* silica (space group P6_222): GGA-PBEsol total energy with respect to the Ima2 structure 2.62 meV/atom
* zinc germanium nitride (space group P2_1/c): GGA-PBEsol total energy with respect to the Ima2 structure -384.0 meV/atom